First-principles data

- Ca4Bi2O9 (P21/c): r²SCAN + spin-orbit coupling magnitude of the valence-band spin splitting 0.00 meV, α (VB spin splitting) 0.00 eV Å, conduction-band spin splitting Δc 0.00 meV, k-linear conduction-band spin-splitting coefficient 0.00 eV Å
- Rb4K2Be2O5 (C2/m): r²SCAN + spin-orbit coupling magnitude of the valence-band spin splitting 0.00 meV, α (VB spin splitting) 0.00 eV Å, conduction-band spin splitting Δc 0.00 meV, k-linear conduction-band spin-splitting coefficient 0.00 eV Å
- K3MoO3(PO4) (C2/m): r²SCAN + spin-orbit coupling magnitude of the valence-band spin splitting 0.00 meV, α (VB spin splitting) 0.00 eV Å, conduction-band spin splitting Δc 0.00 meV, k-linear conduction-band spin-splitting coefficient 0.00 eV Å
- Rb2ZnPt2O6 (C2/m): r²SCAN + spin-orbit coupling magnitude of the valence-band spin splitting 0.00 meV, α (VB spin splitting) 0.00 eV Å, conduction-band spin splitting Δc 0.00 meV, k-linear conduction-band spin-splitting coefficient 0.00 eV Å
- C6H18N2O6S2Zn (C2/c): r²SCAN + spin-orbit coupling magnitude of the valence-band spin splitting 0.00 meV, α (VB spin splitting) 0.00 eV Å, conduction-band spin splitting Δc 0.00 meV, k-linear conduction-band spin-splitting coefficient 0.00 eV Å
- C8H6N2O (P21/c): r²SCAN + spin-orbit coupling magnitude of the valence-band spin splitting 0.00 meV, α (VB spin splitting) 0.00 eV Å, conduction-band spin splitting Δc 0.00 meV, k-linear conduction-band spin-splitting coefficient 0.00 eV Å
- NaHgAsO4 (Cmcm): r²SCAN + spin-orbit coupling magnitude of the valence-band spin splitting 0.00 meV, α (VB spin splitting) 0.00 eV Å, conduction-band spin splitting Δc 0.00 meV, k-linear conduction-band spin-splitting coefficient 0.00 eV Å
- CdPdH2F8 (C2/m): r²SCAN + spin-orbit coupling magnitude of the valence-band spin splitting 0.00 meV, α (VB spin splitting) 0.00 eV Å, conduction-band spin splitting Δc 0.00 meV, k-linear conduction-band spin-splitting coefficient 0.00 eV Å
- dibismuth triselenide (R-3c): r²SCAN + spin-orbit coupling magnitude of the valence-band spin splitting 0.00 meV, α (VB spin splitting) 0.00 eV Å, conduction-band spin splitting Δc 0.00 meV, k-linear conduction-band spin-splitting coefficient 0.00 eV Å
- C14H13NO4 (Pc): r²SCAN + spin-orbit coupling magnitude of the valence-band spin splitting 0.00 meV, conduction-band spin splitting Δc 0.00 meV
- C11H20N2O (P21): r²SCAN + spin-orbit coupling magnitude of the valence-band spin splitting 0.00 meV, conduction-band spin splitting Δc 0.00 meV
- Li6H4O (Cmcm): r²SCAN + spin-orbit coupling magnitude of the valence-band spin splitting 0.00 meV, α (VB spin splitting) 0.00 eV Å, conduction-band spin splitting Δc 0.00 meV, k-linear conduction-band spin-splitting coefficient 0.00 eV Å
- FrLiSnF6 (P312): r²SCAN + spin-orbit coupling magnitude of the valence-band spin splitting 3 meV, conduction-band spin splitting Δc 0.00 meV
- Ba6AsP2N (P21/c): r²SCAN + spin-orbit coupling magnitude of the valence-band spin splitting 0.00 meV, α (VB spin splitting) 0.00 eV Å, conduction-band spin splitting Δc 0.00 meV, k-linear conduction-band spin-splitting coefficient 0.00 eV Å
- La2CdO2S2 (P42/nmc): r²SCAN + spin-orbit coupling magnitude of the valence-band spin splitting 0.00 meV, α (VB spin splitting) 0.00 eV Å, conduction-band spin splitting Δc 0.00 meV, k-linear conduction-band spin-splitting coefficient 0.00 eV Å
- Cd2ZrF8 (I-42m): r²SCAN + spin-orbit coupling magnitude of the valence-band spin splitting 2 meV, conduction-band spin splitting Δc 0.00 meV